Computed values

A vacancy on the C sublattice in 4H-silicon carbide (in its lowest form at each charge) was studied in DD-r2SCAN (remark: not checked against measurements), where its trace of the relaxation volume tensor for q = +1, EF at the VBM equals -1.0 Å3, its relaxation volume of the defect with charge +1, electron chemical potential at the CBM equals -0.6 Å3, its change in formation energy per unit tensile biaxial strain in the (001) plane for charge state +1 with the Fermi level at the valence band maximum equals 23 meV/%, its minimum ∂E_form/∂ε over orientations, uniaxial tension along [100] with lateral relaxation, charge state +1, Fermi level at Ev equals -15 meV/% and its maximum strain derivative of the defect formation energy over orientations, uniaxial tension along [100], charge state +1, Fermi level at the VBM equals 58 meV/%.